Calculated properties

* Mo3SeTe7W, 2D slab, +1% equibiaxial in-plane strain: PBEsol (remark: doubtful) vacuum work function 4.6 eV
* C4HfTa3 (space group No. 12), (100) biaxial strain, ε_∥ = +2%, ε_⊥ = 0: r²SCAN density of electronic states g(E) within roughly 0.2 eV on either side of the Fermi level 0.295 states/eV per atom, ΔE vs. the undeformed cell 20.64 meV per atom, average in-plane stress (tensile positive) 13.97 GPa
* Al2As3Ga (space group No. 44): PBE theoretical bandgap energy 1.5 eV
* HfSiO4 (hafnium(IV) silicate) (space group No. 4): PBEsol (remark: doubtful) hole eff. mass (directional harmonic avg.) 2.911 m_0
* CdMgS4Zn2 (space group No. 156), under uniaxial strain of +0.75% in the [11-20] direction: PBE average transverse strain -0.249 %
* MgSe (space group R3m): LDA E − E(P63mc) -2.09 meV per atom
* AsB2N (space group No. 187), at the lattice parameters of B2NP: vdW-DF theoretical bandgap energy 0.0 eV
* HgSe4Zn3 (space group No. 156): PBE bulk modulus 52 GPa
* InGaAl2O6 (space group R3): PBE (remark: doubtful) hole eff. mass (directional harmonic avg.) 1.737 m_0
* Ba2NbSnO6 (space group P4/mmm): MACE-MPA-0 (machine-learned potential) (remark: without LO-TO splitting) highest Γ-point phonon frequency 497 cm-1
* AsCd2I (space group No. 187), under 1 GPa: r²SCAN lattice parameter along the a axis 4.136 Å, cell length c 7.252 Å, density 6.594 g/cc, mean NN distance 2.902 Å, shortest I nearest-neighbour distance 3.235 Å, largest I–ligand distance in the first coordination shell 3.235 Å
* cubic double perovskite AlO6SbSr2, under uniaxial strain of +0.75% in the [110] direction: PBE+D4 effective mass of electrons 0.25 m_0
* As2Ga3P (space group No. 119): PBE elastic tensor component C33 107.8 GPa, elastic tensor component C44 53.49 GPa, Hill-averaged Poisson ratio 0.239, estimated Vickers hardness (empirical correlation) 6.451 GPa, longitudinal wave speed c_L in a polycrystal 5.160 km s⁻¹, transverse elastic wave velocity in the polycrystal 3.021 km s⁻¹
* Mo2S7TeW2 (space group No. 156), under biaxial strain of +1.5% in the (0001) plane: PBE+D3(BJ) out-of-plane strain normal to (0001) -0.491 %
* ZrNiAl-type AlPdY: WC (remark: doubtful: it includes the strain energy of another functional's geometry) ΔE_f -0.9 eV atom⁻¹
* B2NP, 2D slab, +3% equibiaxial in-plane strain: AM05 ΔE vs. the undeformed cell 44.84 meV per atom, average in-plane stress (tensile positive) 6.191 N/m
* ZrGe3Si2N8 (space group C2), -3% biaxial strain in the (001) plane: PBEsol (remark: doubtful) hole eff. mass (directional harmonic avg.) 1.340 m_0, ΔE vs. the undeformed cell 23.81 meV per atom
* AgAs2 (space group No. 205): r²SCAN density of electronic states g(E) within roughly 0.4 eV on either side of the Fermi level 0.449 states/eV per atom
* In3Ge2 (space group R-3m): optB88-vdW density of electronic states g(E) within roughly 0.2 eV on either side of the Fermi level 0.474 states/eV per atom
* Na3As (trisodium arsenide) (space group No. 225), under uniaxial strain of -1% in the [110] direction: PBEsol ΔE vs. the undeformed cell 0.343 meV per atom, uniaxial normal stress (compression negative) -0.298 GPa
* Cu6MgZn (space group No. 123): PET-OMAD-S (machine-learned potential) bulk modulus 118 GPa
* LuO7ScSi2 (space group No. 5), (010) biaxial strain, ε_∥ = +1.6%, ε_⊥ = 0: PBEsol theoretical bandgap energy 4.6 eV
* Ag5AsInO6 (space group No. 149): PBEsol lattice parameter along the a axis 5.565 Å, cell length c 6.383 Å, density 8.002 g/cc, mean NN distance 2.052 Å, shortest In nearest-neighbour distance 2.181 Å, largest In–ligand distance in the first coordination shell 2.181 Å
* Cs2AlGaS4 (space group C2), +1.2% biaxial strain in the (001) plane: PET-OMat-S (machine-learned potential) atomic volume 33 Å³ per atom